Calculated properties

1. intermetallic CaSn2Bi2 in Cmcm, neutral bismuth self-interstitial, 30-atom cell, from the pure elements: r2SCAN+D3(BJ) (remark: doubtful: it includes the strain energy of another functional's geometry) defect formation energy 0.42 eV
2. intermetallic Sr4IrPd in C2/c: GGA-PBEsol (remark: without LO-TO splitting) maximum zone-center phonon frequency (no LO-TO splitting) 169 1/cm
3. Ag2FeSnSeS3 in Pmn21: HSE06 hybrid DFT (remark: not the ground state) magnetization M 0.50 μ_B/atom
4. (100) intermetallic TiRh5Zn2 surface in I4/mmm, 3.9 Å film: HSE12 theoretical band gap 0.00 eV
5. (111) vacancy-ordered double perovskite Rb2ZrCl6 surface, 11.7 Å film: GGA-PBEsol surface formation energy 0.06 J/m2
6. ordered Ta0.5Nb0.5Ru2Rh in P4/mmm: r2SCAN meta-GGA unit-cell edge length a 5.456 angstrom, lattice parameter c 3.890 angstrom
7. Y4ScSe4 (yttrium scandium selenide) in I4/m, lutetium-for-yttrium substitution, 1 in 16: r2SCAN meta-GGA N(E) within ~0.4 eV of EF 0.631 states/eV per atom
8. Ta4Al2CN in P-3m1, O substituting for N, 1 in 4: MACE-MPA-0 (machine-learned potential) substitutional energy -0.74 eV
9. Fe3As (iron arsenide) in P63/mmc: BEEF-vdW (remark: doubtful: it includes the strain energy of another functional's geometry) formation energy from the elements -0.02 eV per atom
10. intermetallic MgLaCdIn in F-43m: GGA-PBEsol atomic volume 25.2 Å³ per atom
11. intermetallic V2MoRu3 in P4/mmm, neutral ruthenium vacancy (14-fold site), 24-atom cell, from the pure elements: r2SCAN meta-GGA defect formation energy 1.70 eV
12. Cd3STe2 in Imm2, chlorine-for-sulfur substitution, 1 in 5: HSE06 hybrid DFT substitutional energy 0.87 eV
13. Si2Se in Cmcm: r2SCAN meta-GGA (remark: doubtful: it includes the strain energy of another functional's geometry) formation energy from the elements -0.20 eV per atom
14. (110) intermetallic YScAgCu surface in P4mm, 11.9 Å film: r2SCAN+SOC N(E) within ~0.2 eV of EF 0.725 states/eV per atom
15. Li2ZnHfS4 (lithium zinc hafnium sulfide) in P-42m: HSE06 hybrid DFT theoretical band gap 3.09 eV
16. Lu4Zr3O12 in P1: HSE06 hybrid DFT theoretical largest eigenvalue gap in the neighborhood of the Fermi level 6.007 eV, theoretical energy gap between occupied and unoccupied states 6.007 eV